| Compound | Space group | Case | Functional | Remark | Result |
|---|---|---|---|---|---|
| natrochalcite-type NaH3Co2Mo2O10 | - | N atom occupying an O lattice site (next to 1 Mo), 1 out of 20 | r2SCAN | - | net spin moment of the cell 13 μB; largest spin moment on one atom 2.743 μB |
| Sn2HgBi2 | P-1 | (100) surface, 8.8 Å film | HSE06 | doubtful | density of states within about 0.2 eV of the Fermi level 0.361 states/eV per atom |